Computed values

DFT (PBEsol) gives ordered Cs$_{0.875}$Na$_{0.125}$Te (space group Cm) a mean Na–neighbor distance (11 nearest neighbors) of 3.804 angstrom and a mean Cs–neighbor distance (11 nearest neighbors) of 3.899 angstrom.